DFT results

Within r²SCAN, Cd substituting for Cu (site 1 of 2) in Cu2SbTe3 (Cc) (1 in 12) is found to have a lattice constant a of 7.009 Å, a lattice constant b of 14.74 Å, a lattice constant c of 7.181 Å, a mean distance from the doped site to its 4 nearest neighbours of 2.839 Å and a change in volume per atom of 2.328 %.